Computed values

Q: What does optB88-vdW//rev-vdW-DF2 give for the decomposition of surface-bound HN(CH$_3$)$_2$ to surface-bound CH$_3$NHCH$_2$ and hydrogen adatom on W(110) (remark: not checked against measurements)?
A: The Δ$_r$E for separately adsorbed species is -0.61 eV.

Task: estimate the r2SCAN+rVV10 result for the etch step (*Si)2GeF2 + F2(g) → (*Si)GeF3 + *SiF (F2 breaking the Ge-Si back bond; once the site has reacted with 1 F2; Ge in place of the reacting Si atom) on Si(100)-(2×1):F with one F on each dimer atom (1.18 nm² cell) (remark: not checked against measurements; a ligand bridges two atoms, which the equation doesn't show; other bonds change too).
Answer: reaction energy relative to the separated reactants -5.94 eV

Task: estimate the r2SCAN+rVV10 result for the reaction 2 As (top layer) → As2(g) + a dimer vacancy (desorption of a group V dimer) at the two atoms of one dimer (bare As and bare As) on clean GaAs(001)-c(4×4)β, strained by +3.0% in its plane (the dimer is the middle one of its block, 1.35 nm² cell) (remark: not checked against measurements; for the first to leave a perfect terrace).
Answer: energy change of reaction, final state = separated products 4.38 eV

Task: estimate the r2SCAN+rVV10//rev-vdW-DF2 result for O$_2$* dissociation to 2 O* on CH$_2$CHCH$_2$/Ir(111) at a coverage of 1.9 CH$_2$CHCH$_2$/nm² (1.03 nm² cell) (remark: not checked against measurements).
Answer: Δ$_r$E for separately adsorbed species -2.35 eV

Task: estimate the r2SCAN+rVV10//rev-vdW-DF2 result for the reaction MoO2F2* → MoOF2* + O* on Mo(110) (remark: this method puts whole depositions too far uphill).
Answer: Δ$_r$E for separately adsorbed species -0.44 eV

Q: What does optB88-vdW//rev-vdW-DF2 give for the reaction CN* → C* + N* on Co/Si-terminated CoSi(100) (remark: not checked against measurements; the surface itself rearranges)?
A: The Δ$_r$E for separately adsorbed species is 1.01 eV.

Task: estimate the r2SCAN+rVV10 result for the reaction Mo(C6H6)2 → Mo(C6H6)* + C6H6 on amorphous Si$_3$N$_4$ surface with 4.3 NH$_2$ nm⁻² and 4.3 NH nm⁻² (1.16 nm² cell) (remark: not checked against measurements; a structure isn't fully relaxed; its edge-sharing tetrahedra may be unusually reactive; one patch of a glass that a learned potential made; the slab has a lower form).
Answer: reaction energy from the separated reactants to the adsorbed products 0.38 eV and reaction energy between isolated reactants and isolated products 0.90 eV

Q: What does optB88-vdW//r2SCAN+rVV10 give for the reaction MoO2Cl2 → MoO2Cl* + Cl* at a full inhibitor layer of aniline (bound by aniline + OH* → C6H6N* + H2O; 4.3 per nm²) on amorphous InGaZnO$_4$ with 6.9 OH/nm² (1.16 nm² cell) (remark: not checked against measurements; one patch of a glass that a learned potential made; the slab has a lower form)?
A: The reaction energy from the separated reactants to the adsorbed products is -0.68 eV.

Q: What does RPBE//rev-vdW-DF2 give for N$_2$* → 2 N* on Ni/Si-terminated NiSi(111) (remark: not checked against measurements)?
A: The Δ$_r$E for separately adsorbed species is -1.17 eV.

Task: estimate the rev-vdW-DF2 result for SiICH$_2$CHCH$_2$(ads) → CH$_2$CHCH$_2$(ads) + SiI(ads) on NiSi$_2$(111) with Si termination (remark: not checked against measurements).
Answer: Δ$_r$E for separately adsorbed species 0.33 eV

Task: estimate the RPBE//rev-vdW-DF2 result for the elementary step SiF2I2* + * → SiFI2* + F* on tetragonal WSi2(112) with Si termination (remark: not checked against measurements; the surface itself rearranges).
Answer: Δ$_r$E for separately adsorbed species -1.21 eV

Task: estimate the r2SCAN+rVV10//rev-vdW-DF2 result for the reaction CH3C(CH3)N* → CH3C(CH2)N* + H* on Si-terminated CoSi2(111) (remark: not checked against measurements).
Answer: Δ$_r$E for separately adsorbed species -0.17 eV

Task: estimate the r2SCAN+rVV10 result for the reaction HfCl4 → HfCl3* + Cl* at a full inhibitor layer of (dimethylamino)trimethylsilane (bound by SiMe3(NMe2) + H* → SiC3H9* + C2H7N; 2.5 per nm²) on amorphous HfO$_2$ with 6.7 OH/nm² (1.19 nm² cell) (remark: not checked against measurements; one patch of a glass that a learned potential made).
Answer: reaction energy from the separated reactants to the adsorbed products -1.49 eV

Task: estimate the optB88-vdW//rev-vdW-DF2 result for the reaction ScCp2Cl* → ScCpCl* + (Cp)* on Al/Sc-terminated Al3Sc(111) (remark: this method puts whole depositions too far uphill).
Answer: Δ$_r$E for separately adsorbed species -0.70 eV

Q: What does RPBE//rev-vdW-DF2 give for SiHF(ads) → SiH(ads) + F(ads) on Si-terminated C54-phase TiSi$_2$(111) (remark: not checked against measurements)?
A: The Δ$_r$E for separately adsorbed species is 0.29 eV.

Q: What does rev-vdW-DF2 on r2SCAN+rVV10 geometries give for the reaction B-C + H2O → B-OH + H-C of one molecule with one B-C bond in amorphous SiBCN with 8 at.% H (Si$_{28}$B$_{24}$N$_{54}$C$_8$H$_{10}$ model) (mean over 3 typical bonds) (remark: the same calculation in r2SCAN+rVV10 missed its lab check on reaction energies; the glass is a bond-switching model; this glass's gap and easiest reactions may be those of defects; many such bonds gave no path)?
A: The overall reaction energy from the free gas molecule and guest-free glass to the product (negative if downhill) is -0.11 eV.